First-principles data

Ga4TeSe3 (Cm) | HSE06+D3 | cell volume per atom 26.9 Å³ per atom
Co1 Fe3 N4 (P-43m) | r²SCAN (remark: doubtful: two programs disagree under PBEsol) | formation energy per atom -0.03 eV atom⁻¹